Simulation summary

DFT-r2SCAN gives Ni2CoTi (Amm2) a specific surface energy of the easiest face in its most favourable termination of 2.25 J/m² and a work function Φ for the most stable facet and termination of 4.84 eV.
DFT-r2SCAN predicts that Y5Te2 (C2/c) has a specific surface energy of the easiest face in its most favourable termination of 0.69 J/m².
DFT-r2SCAN predicts that Zr5Mg3 (Pmm2) has a specific surface energy of the easiest face in its most favourable termination of 1.01 J/m² and a work function Φ for the most stable facet and termination of 3.64 eV.
r2SCAN+rVV10 predicts that CrB-type SrGe (Cmcm) has a specific surface energy of the easiest face in its most favourable termination of 0.53 J/m² and a work function Φ for the most stable facet and termination of 2.00 eV.
r2SCAN+rVV10 predicts that In3SbTe2 (Immm) has a specific surface energy of the easiest face in its most favourable termination of 0.43 J/m² and a work function Φ for the most stable facet and termination of 4.35 eV.
DFT-r2SCAN gives Sn4CoFe (I422) a specific surface energy of the easiest face in its most favourable termination of 0.45 J/m² and a work function Φ for the most stable facet and termination of 4.34 eV.
DFT-PBEsol gives AlCe3N (Pm-3m) a specific surface energy of the easiest face in its most favourable termination of 1.04 J/m² and a work function Φ for the most stable facet and termination of 2.69 eV.
DFT-r2SCAN gives Au2RhIn (P4/mmm) a specific surface energy of the easiest face in its most favourable termination of 0.83 J/m² and a work function Φ for the most stable facet and termination of 4.83 eV.
r2SCAN+rVV10 predicts that Y5SbTe4 (I4/mmm) has a specific surface energy of the easiest face in its most favourable termination of 0.45 J/m².
r2SCAN+rVV10 gives Rh3SbTe (Cmcm) a specific surface energy of the easiest face in its most favourable termination of 0.86 J/m² and a work function Φ for the most stable facet and termination of 4.68 eV.
DFT-r2SCAN predicts that Fe3Ni6Ga (Cmmm) has a specific surface energy of the easiest face in its most favourable termination of 1.50 J/m² and a work function Φ for the most stable facet and termination of 4.74 eV.
DFT-r2SCAN predicts that AlPt7Sr2As3 (I-4m2) has a specific surface energy of the easiest face in its most favourable termination of 0.78 J/m² and a work function Φ for the most stable facet and termination of 1.83 eV.
DFT-r2SCAN gives Ga3Zr6Hf4Sb3 (P-62m) a specific surface energy of the easiest face in its most favourable termination of 0.95 J/m² and a work function Φ for the most stable facet and termination of 3.98 eV.
DFT-r2SCAN predicts that Bi2AlTi4 (I4/mcm) has a specific surface energy of the easiest face in its most favourable termination of 0.50 J/m² and a work function Φ for the most stable facet and termination of 4.69 eV.
r2SCAN+rVV10 gives NaCl-type BiLa a specific surface energy of the easiest face in its most favourable termination of 0.64 J/m² and a work function Φ for the most stable facet and termination of 3.81 eV.
DFT-r2SCAN predicts that Mn4C (Pm-3m) has a specific surface energy of the easiest face in its most favourable termination of 1.74 J/m² and a work function Φ for the most stable facet and termination of 4.03 eV.
DFT-r2SCAN gives FeMnCaGe2 (I-4m2) a specific surface energy of the easiest face in its most favourable termination of 0.69 J/m² and a work function Φ for the most stable facet and termination of 2.15 eV.
DFT-r2SCAN gives perovskite TcCaO3 a specific surface energy of the easiest face in its most favourable termination of 1.17 J/m².
r2SCAN+rVV10 gives NaSb4Te7 (P-3m1) a specific surface energy of the easiest face in its most favourable termination of 0.16 J/m² and a work function Φ for the most stable facet and termination of 4.89 eV.
DFT-r2SCAN gives Sc2Ni2Ge3 (Cmcm) a specific surface energy of the easiest face in its most favourable termination of 0.74 J/m² and a work function Φ for the most stable facet and termination of 4.29 eV.
r2SCAN+rVV10 gives Zr3Sc2N4 (P-3m1) a specific surface energy of the easiest face in its most favourable termination of 1.70 J/m² and a work function Φ for the most stable facet and termination of 2.84 eV.
r2SCAN+rVV10 gives Sb3Se2 (R-3m) a specific surface energy of the easiest face in its most favourable termination of 0.26 J/m² and a work function Φ for the most stable facet and termination of 4.80 eV.
DFT-r2SCAN gives Hf2Zr2C3 (C2/m) a specific surface energy of the easiest face in its most favourable termination of 2.08 J/m² and a work function Φ for the most stable facet and termination of 3.41 eV.
DFT-r2SCAN gives Hf6Rh7Ga16 (Fm-3m) a specific surface energy of the easiest face in its most favourable termination of 0.98 J/m² and a work function Φ for the most stable facet and termination of 4.36 eV.
r2SCAN+rVV10 gives Sn4In2NiY2 (Cmmm) a specific surface energy of the easiest face in its most favourable termination of 0.79 J/m².
DFT-r2SCAN predicts that Sc2AsSe (R-3m) has a specific surface energy of the easiest face in its most favourable termination of 0.65 J/m² and a work function Φ for the most stable facet and termination of 3.26 eV.
r2SCAN+rVV10 gives SnY5Se4 (I4/m) a specific surface energy of the easiest face in its most favourable termination of 0.71 J/m² and a work function Φ for the most stable facet and termination of 2.97 eV.
DFT-r2SCAN predicts that Zr2Ba2O5 (P4/mmm) has a specific surface energy of the easiest face in its most favourable termination of 0.33 J/m² and a work function Φ for the most stable facet and termination of 2.66 eV.
DFT-r2SCAN gives ScOsSi (Pnma) a specific surface energy of the easiest face in its most favourable termination of 1.62 J/m².
DFT-r2SCAN gives Hf6CN (P-31c) a specific surface energy of the easiest face in its most favourable termination of 2.00 J/m² and a work function Φ for the most stable facet and termination of 3.97 eV.
DFT-r2SCAN gives CoSc2P (Amm2) a specific surface energy of the easiest face in its most favourable termination of 1.32 J/m².
DFT-r2SCAN predicts that ScZrAs2 (I41/amd) has a specific surface energy of the easiest face in its most favourable termination of 0.73 J/m² and a work function Φ for the most stable facet and termination of 3.69 eV.